[DFT-PBEsol] trigonal Y₂ZnAl₃ (P3m1, trigonal): near-Fermi-level density of states (DOS, window half-width ≈ 0.2 eV) = 0.430 states/eV per atom, modulus of rigidity (Hill average) = 62.02 GPa, aggregate Young's modulus Y (VRH) = 147.4 GPa, single-crystal elastic constant C11 = 168.1 GPa, single-crystal elastic constant C12 = 42.16 GPa, single-crystal elastic constant C13 = 47.23 GPa
[DFT-HSE06] orthorhombic Ca₂Au₃Si (Pmm2, orthorhombic): near-Fermi-level density of states (DOS, window half-width ≈ 0.2 eV) = 0.286 states/eV per atom
[GAM] cubic Ni₂AuGa (Fm-3m, cubic): near-Fermi-level density of states (DOS, window half-width ≈ 0.2 eV) = 0.606 states/eV per atom, mean Fermi speed = 5.141 10⁵ m/s
[HISS] Ta3TiW2C3 (P3m1): near-Fermi-level density of states (DOS, window half-width ≈ 0.2 eV) = 0.332 states/eV per atom
[OFR2] YRhCuZn (F-43m), on the lattice of YRhPdZn: near-Fermi-level density of states (DOS, window half-width ≈ 0.2 eV) = 0.573 states/eV per atom, mean Fermi speed = 5.599 10⁵ m/s
[vdW-DF3-opt2] hexagonal BaTiAs₂ (P6₃/mmc, hexagonal), +2.4% (0001) biaxial strain: near-Fermi-level density of states (DOS, window half-width ≈ 0.2 eV) = 0.322 states/eV per atom
[DFT-HSE06] tetragonal PdAuSn₄ (P4/mmm, tetragonal): near-Fermi-level density of states (DOS, window half-width ≈ 0.2 eV) = 0.378 states/eV per atom
[SOGGA11] NiPd5GeSi2 (Amm2): near-Fermi-level density of states (DOS, window half-width ≈ 0.2 eV) = 0.242 states/eV per atom